compound	space group	theory	result
Pb4Sr2Te3Se3	C2/m	HSE06 hybrid DFT	ρ 6.831 g/cm^3; average nearest-neighbor distance ⟨d_NN⟩ 3.156 Å; length of lattice vector a 23.49 Å; cell length b 4.525 Å; cell parameter along the c axis 7.879 Å; interaxial angle β in the conventional cell 109.5 deg
InCd4Rh6Mn	Amm2	r2SCAN meta-GGA	ρ 10.66 g/cm^3; average nearest-neighbor distance ⟨d_NN⟩ 2.723 Å; length of lattice vector a 6.365 Å; cell length b 4.488 Å; cell parameter along the c axis 13.49 Å; average nearest-neighbor distance around In (CN = 8) 2.768 Å
SnIn3Au4Cd4	P-43m	r2SCAN meta-GGA	ρ 10.12 g/cm^3; average nearest-neighbor distance ⟨d_NN⟩ 2.828 Å; length of lattice vector a 6.535 Å; average nearest-neighbor distance around Sn (CN = 4) 2.826 Å; average nearest-neighbor distance around In (CN = 4) 2.831 Å
ordered Na0.5Li0.5O	Cmmm	HSE06 hybrid DFT	ρ 2.058 g/cm^3; average nearest-neighbor distance ⟨d_NN⟩ 1.768 Å; average nearest-neighbor distance around Li (CN = 4) 1.954 Å; average nearest-neighbor distance around Na (CN = 4) 2.240 Å